Computed values

## perovskite-phase PbTiO3 with Zr occupying 6 of the Ti sites in 8 formula units, one SQS realization, cell and ions fully relaxed at 0 GPa, Cc, axes a_pc ≤ b_pc ≤ c_pc
r²SCAN+rVV10 results
remark: not checked against measurements; includes local shifts around the defects
mean polar displacement of Ti along a: 0.135 Å
mean polar displacement of Ti along b: 0.135 Å
mean polar displacement of Ti along c: 0.249 Å

## rutile TiO2 with 2 In for Ti and 1 O vacancy in 24 formula units, lowest arrangement found, stress-free, space group P1, the ideal rutile cell's axes a ≤ b
DFT (LDA) results
remark: not checked against measurements; the rutile cell can't hold a distortion that may lower it; undoped rutile TiO2 comes out much too soft; includes local shifts around the defects
mean polar displacement of Ti along a: 0.005 Å
mean polar displacement of Ti along b: 0.004 Å
mean polar displacement of Ti along c: 0.005 Å

## SrTiO3–SrHfO3 perovskite superlattice with (110) orientation, 2:2 layering, zero stress, Pc, pc axes labelled a ≤ b
DFT-PBEsol results
remark: not checked against measurements; omits the quantum motion that keeps real SrTiO3 non-polar
mean polar displacement of Ti along a: 0.006 Å
mean polar displacement of Ti along b: 0.006 Å
mean polar displacement of Ti along c: 0.150 Å

## perovskite-type CaTiO3 co-doped on the Ti sublattice with 1 In and 1 Ta per 8 formula units, minimum-energy configuration among those sampled, fully optimized, P1 symmetry, a ≤ b ≤ c in pseudocubic notation
DFT (LDA) results
remark: not checked against measurements; includes local shifts around the defects
mean polar displacement of Ti along a: 0.010 Å
mean polar displacement of Ti along b: 0.019 Å
mean polar displacement of Ti along c: 0.051 Å

## perovskite (CaTiO3)_8 containing 6 Ca-site Nd and 6 Ti-site Al, one quasirandom cell at its zero-stress lattice parameters, Pm space group, pseudocubic axes ordered a ≤ b ≤ c
r²SCAN+rVV10 results
remark: not checked against measurements; includes local shifts around the defects
mean polar displacement of Ti along a: 0.000 Å
mean polar displacement of Ti along b: 0.047 Å
mean polar displacement of Ti along c: 0.052 Å
ionic polarization from formal charges: 0.6 μC/cm²

## (Pb, H) co-doped anatase TiO2 (1 Pb_Ti + 2 H_i in 16 f.u.), most stable arrangement identified, C2 cell fully relaxed at 0 GPa, ideal anatase axis convention with a ≤ b
DFT (LDA) results
remark: not checked against measurements; includes local shifts around the defects
mean polar displacement of Ti along a: 0.020 Å
mean polar displacement of Ti along b: 0.020 Å
mean polar displacement of Ti along c: 0.000 Å
ionic polarization from formal charges: 2.4 μC/cm²

## Ruddlesden-Popper Sr4Ti3O10 with Sr-site Pb substitution (x = 4/2 per formula unit), lowest-energy configuration located, stress-free cell, space-group symmetry P1, ideal RP axes chosen with a ≤ b
DFT-PBEsol results
remark: not checked against measurements; includes local shifts around the defects
mean polar displacement of Ti along a: 0.001 Å
mean polar displacement of Ti along b: 0.041 Å
mean polar displacement of Ti along c: 0.007 Å

## rutile TiO2 with 4 P for Ti and 1 Ti vacancy in 16 formula units, lowest arrangement found, stress-free, space group P1, the ideal rutile cell's axes a ≤ b
DFT (LDA) results
remark: not checked against measurements; the rutile cell can't hold a distortion that may lower it; undoped rutile TiO2 comes out much too soft; includes local shifts around the defects
mean polar displacement of Ti along a: 0.026 Å
mean polar displacement of Ti along b: 0.004 Å
mean polar displacement of Ti along c: 0.025 Å